Q: What does DD-RSH-CAM give for an I-on-Se substitution in monoclinic ordered Sn₀.₇₅Ge₀.₂₅Se (No. 6) (site 1a at 0.4 0 0.25)?
A: The charge-state transition level (+/0) referenced to the VBM is 0.87 eV and the charge-state transition level (+/0) under the CBM is 0.00 eV.